compound; space group; case; functional; remark; result
Ga2CaSb; P4/mmm; -; rev-vdW-DF2; doubtful; mean magnitude of the group velocity on the Fermi surface 6.857 10⁵ m/s
SnAlV6; Pm-3; -; DFT-r2SCAN; doubtful: the cells may be in different spin or electronic states, so their differences needn't come from the stated change; "density of states within about 0.2 eV of the Fermi energy 1.011 states/eV per atom; modulus of rigidity (Hill average) 53.86 GPa; polycrystalline Young's modulus (Hill) 146.1 GPa; elastic stiffness coefficient c11 275.2 GPa; elastic stiffness coefficient c12 116.3 GPa; elastic stiffness coefficient c44 41.33 GPa"
Zn4S2SeTe; Ama2; -; DFT-r2SCAN; -; formation energy from the elements -0.79 eV per atom
Co2RuSi2; R3m; -; DFT-PBEsol; -; V/N 11.4 Å^3/atom
Nb3TiS4Se4; P3m1; at 1.5 GPa; r²SCAN+D3(BJ)-ATM; -; net magnetic moment μ 0.21 μB per atom
Ni4CoFe; Pmmm; -; MACE-MPA-0 (machine-learned potential); -; min. optical phonon freq. at Γ (imag. as negative) 102.9 cm-1
Ir4WMo3Zr4Hf4; P-43m; +3% biaxial strain in the (001) plane; DFT-HSE06; -; V/N 18.4 Å^3/atom
CoNi5Te8; F-43m; -; mBEEF; -; density of states within about 0.4 eV of the Fermi energy 0.592 states/eV per atom
AlBNP; C2/m; at 10 GPa; rev-vdW-DF2; -; average electron effective mass 0.46 m_0
PdMnN2; I-42d; -; DFT-r2SCAN; -; V/N 11.1 Å^3/atom
PtPd2C2; C2; -4.5% biaxial strain in the (010) plane; optB88-vdW; -; density of states within about 0.2 eV of the Fermi energy 0.411 states/eV per atom
orthorhombic barium metatitanate; -; +1.5% shear strain between [010] and [100]; revTPSS; doubtful: this method may have relaxed the cell to another structure than the given one; "directionally averaged hole effective mass (harmonic mean) 1.147 m_0; elastic strain energy 0.982 meV atom⁻¹"
In3AuAs2Se2; P-4m2; -; DFT-PBEsol; without LO-TO splitting; top zone-centre optical mode 216 cm-1
bismuth orthoniobate; P2/c; -; TPSS; doubtful: it includes the strain energy of another functional's geometry; formation energy from the elements -2.15 eV per atom
CrTiZr2S8; P-3m1; -; MS0; -; net magnetic moment μ 0.18 μB per atom
InPd2Ta; P4/mmm; -; HSE12s; -; V/N 17.2 Å^3/atom